Simulation summary

Ta₅Sn₂Si in I4/mcm
functional: r2SCAN+rVV10
volume per atom: 18 Å3/atom